Calculated properties

| Crystal | Symmetry | Functional | γ (most stable face and termination) [J/m2] | Electron work function for the energetically most favorable surface orientation and termination [eV] |
|---|---|---|---|---|
| CaZr2N3 | P-3m1 | r2SCAN | 1.27 | 1.92 |